First-principles data

| compound | symmetry | case | functional | remark | result |
|---|---|---|---|---|---|
| V2MoAu | - | film with its surfaces parallel to the (100) planes, thickness t ≈ 9 Å (ordered-cell indices), Pt substitution at the outermost Au sites | r2SCAN | doubtful | density of states within about 0.2 eV of the Fermi level 0.830 states/eV per atom; spin polarisation near the Fermi level 8.25 %; largest spin moment on one atom 2.299 μB |
| CaPdIn2 | - | (001) film, about 8 Å thick, with Al for the outermost In | PBEsol | doubtful | density of states within about 0.2 eV of the Fermi level 0.512 states/eV per atom |
| FePtCu(010) surface | #44 | d_slab = 9.1 Å | PBEsol | - | density of states within about 0.2 eV of the Fermi level 0.756 states/eV per atom; spin polarisation near the Fermi level -57.48 %; largest spin moment on one atom 3.067 μB |
| SrCoSi(100) surface | #129 | d_slab = 7.7 Å | HSE06 | - | density of states within about 0.2 eV of the Fermi level 0.678 states/eV per atom |